r²SCAN with spin–orbit coupling gives magnesium cobalt phosphide (Mg2Co12P7) (P-6, #174) a magnetic anisotropy constant of 0.17 MJ/m³, a magnetic anisotropy energy of 0.085 meV per magnetic atom, a magnetic anisotropy field of 2.2 T, a magnetic hardness parameter of 2.31 and a bound on the energy product of 8 kJ/m³.

r²SCAN with HSE06 band edges predicts that a Ti atom occupying a Nb lattice site in lanthanum niobate (I4_1/a, #88) (remark: further charges may be stable) has a transition level above valence band (+1/-1) of 1.17 eV and a transition level below conduction band (+1/-1) of 4.60 eV.

r²SCAN with spin–orbit coupling gives intermetallic Fe2Zn (Cmcm, #63) an orbital moments (spins along b, Zn) of -0.002 μB and an orbital moments (spins along c, Zn) of -0.002 μB.

HSE06 with spin–orbit coupling predicts that conduction-band electrons in Bi4Te3Se3 (Cm, #8) has a highest power factor over relaxation time (with a coefficient of at least 100 microvolt per K, 900 K) of 14 ×10¹⁰ W/(m K² s).

r²SCAN predicts that the 197Au Mössbauer effect in intermetallic CaAuIn5 (P4/mmm, #123) has a quadrupole splitting (Au) of 0.29 mm/s, a field gradient Vzz (Au) of 2.75 ×10²¹ V/m² and a field gradient's asymmetry (Au) of 0.00.

GW (G₀W₀@r²SCAN) gives bismuth copper oxide (Bi3CuO6) (P2/m, #10) a calculated least direct gap of 1.48 eV, a quasiparticle weight at valence top of 0.72, a quasiparticle weight at conduction bottom of 0.69, a calculated band gap with spin-orbit coupling of 1.33 eV and a calculated least direct gap with spin-orbit coupling of 1.46 eV.

r²SCAN with spin–orbit coupling predicts that CrCo2Ir (P4/mmm) has an orbital moments (spins along c, Ir) of 0.120 μB and an orbital moments (spins along a, Ir) of 0.118 μB.

r²SCAN+rVV10 predicts that the 193Ir Mössbauer effect in platinum iridium telluride (PtIrTe4) (P2/m, #10) has a quadrupole splitting (Ir) of 1.63 mm/s, a field gradient Vzz (Ir) of 10.6 ×10²¹ V/m² and a field gradient's asymmetry (Ir) of 0.04.

r²SCAN predicts that intermetallic La4IrIn2 (C2/m, #12) has a field gradient Vzz (Ir) of 35.8 ×10²¹ V/m², a field gradient's asymmetry (Ir) of 0.17, a quadrupole coupling size (Ir) of 707 MHz and a highest NQR line (Ir) of 355 MHz.

r²SCAN+rVV10 predicts that Rb8I3Cl4 (C2/m, #12) has an energy of formation of -1.8 eV per atom.

r²SCAN with HSE06 band edges predicts that a Nb atom occupying a Ta lattice site in tantala (Cm, #8) (2a site at (0.48, 0, 0.45)) (remark: further charges may be stable) has a transition level below conduction band (0/-1) of 0.41 eV.

r²SCAN+rVV10 shifted to the HSE06 gap gives C20H24N2O6 (P-1, #2) a Abbe number of 4.8.

r²SCAN predicts that the 193Ir Mössbauer effect in Sc2ZrNiIr2Al3 (Amm2, #38) has a quadrupole splitting (Ir) of 5.03 mm/s, a field gradient Vzz (Ir) of 32.2 ×10²¹ V/m² and a field gradient's asymmetry (Ir) of 0.30.

r²SCAN with HSE06 band edges predicts that a W atom occupying a Ta lattice site in T-yttrium tantalate (I4_1/a, #88) has an emission width at 300 K (hole capture at charge 0) of 0.72 eV.

r²SCAN predicts that BiMnS2Cl (Pnma, #62) has a rms displacement along one axis at 0 K (Bi) of 0.037 Å, a rms displacement along one axis at 0 K (Mn) of 0.053 Å, a rms displacement along one axis at 0 K (S) of 0.052 Å and a rms displacement along one axis at 0 K (Cl) of 0.061 Å.

r²SCAN gives La3Ge6N11 (P4bm) a hole polaron mass of 4.5 m_e.

r²SCAN with spin–orbit coupling predicts that intermetallic Nb4FeRu5 (C2/m, #12) has an orbital moments (spins along b, Fe) of 0.053 μB and an orbital moments (spins along [0.56 0 1], Fe) of 0.044 μB.

r²SCAN+rVV10 shifted to the HSE06 gap gives rubidium mercury gallium iodide (RbHgGa2I8) (P-3, #147) an efficiency of an ideal solar cell 0.5 μm thick by direct absorption of 5.8 %.

r²SCAN+rVV10 gives C10H10AuN2S8 (P-1, #2) a field gradient Vzz (Au) of 14.9 ×10²¹ V/m², a field gradient's asymmetry (Au) of 0.55, a quadrupole coupling size (Au) of 197 MHz and a highest NQR line (Au) of 103 MHz.

r²SCAN predicts that the 197Au Mössbauer spectrum of Ti2Au2In (P4/mbm) has a quadrupole splitting (Au) of -1.15 mm/s, a field gradient Vzz (Au) of -10.8 ×10²¹ V/m² and a field gradient's asymmetry (Au) of 0.00.

r²SCAN gives Am2O2Cl (P-3m1, #164) a colour CIELAB (b*) of -2.

r²SCAN with spin–orbit coupling predicts that intermetallic Co4RhPt (Cmcm, #63) has a magnetic anisotropy constant of 0.23 MJ/m³, a magnetic anisotropy energy of 0.027 meV per magnetic atom, a magnetic anisotropy field of 0.40 T, a magnetic hardness parameter of 0.37 and a bound on the energy product of 340 kJ/m³.

r²SCAN predicts that the 197Au Mössbauer effect in lanthanum gold germanide (LaAuGe3) (I4mm, #107) has a quadrupole splitting (Au) of -0.82 mm/s, a field gradient Vzz (Au) of -7.73 ×10²¹ V/m² and a field gradient's asymmetry (Au) of 0.00.

r²SCAN gives Al2GeTe4 (I-4, #82) (remark: signs depend on the cell's orientation) a second-harmonic coefficient (d14) of -4.29 pm/V.

r²SCAN predicts that intermetallic Ba8IrPt2Au (Cmmm, #65) has a field gradient Vzz (Au) of 11.6 ×10²¹ V/m², a field gradient's asymmetry (Au) of 0.48, a quadrupole coupling size (Au) of 153 MHz and a highest NQR line (Au) of 79.5 MHz.

r²SCAN predicts that Cu2ZnSiTe2S2 (C2, #5) has a rms displacement along one axis at 298 K (Cu) of 0.123 Å, a rms displacement along one axis at 298 K (Zn) of 0.112 Å, a rms displacement along one axis at 298 K (Si) of 0.087 Å, a rms displacement along one axis at 298 K (Te) of 0.092 Å and a rms displacement along one axis at 298 K (S) of 0.093 Å.

r²SCAN with HSE06 band edges predicts that a La atom occupying a Ba lattice site in benitoite-type BaSi4O9 (growth conditions giving the lowest defect formation energy) has a formation energy with Fermi level at valence band top (charge +1) of -2.70 eV and a formation energy with Fermi level at valence band top (charge -1) of 8.46 eV.

r²SCAN+rVV10 gives the InN(0001)A/BiPO4(0001) interface an interface dipole of -1.17 eV.

r²SCAN+U predicts that lanthanum magnesium manganese oxide (La2MgMnO6) (R-3, #148) (T = 600 K) has a lattice thermal conductivity within one 100 nm grain (a) of 1.6 W/(m K), a lattice thermal conductivity within one 100 nm grain (b) of 1.6 W/(m K) and a lattice thermal conductivity within one 100 nm grain (c) of 1.8 W/(m K).

r²SCAN predicts that SbB3O6 (C2, #5) has a rms displacement along one axis at 298 K (Sb) of 0.080 Å, a rms displacement along one axis at 298 K (B) of 0.081 Å and a rms displacement along one axis at 298 K (O) of 0.099 Å.

r²SCAN+rVV10 predicts that cesium thallium telluride (Cs6TlTe4) (P6_3mc, #186) has a net moment of 0.0 μB per atom.

r²SCAN with spin–orbit coupling gives Mn6Ni16P7 (Fm-3m) an orbital moments (spins along c, Mn) of 0.014 μB and an orbital moments (spins along a, Mn) of 0.015 μB.